Calculations on half-Heusler HfIrBi (F-43m) with DFT-r2SCAN yield a lowest zone-center optical phonon frequency (negative if imaginary) of 138.3 cm^-1.